First-principles data

Formula & Case & Method & Ground-state Bader charge of O [e] & q$_{Bader}$(O) with the core hole (hole charge included) [e] \\
\hline
chlorinated monoclinic HfO2(-111), with 2.3 terminal Cl and 6.9 bridging Cl per nm² & surface O atom (bonded to 4 Hf; 3.1 Å below the surface's top heavy atom; one of 3 alike) & r2SCAN on r2SCAN+rVV10 geometries & -1.33 & -0.82 \\